Simulation summary

formula & symmetry & theory & R(450 nm) [%] & R(550 nm) [%] & R(633 nm) [%] & R(650 nm) [%] \\
\hline
Ca$_2$Zn$_3$Ga$_4$Si & #115 & r²SCAN & 59 & 59 & 56 & 57 \\
YMg$_2$Ga$_9$ & #123 & r²SCAN & 81 & 83 & 83 & 83 \\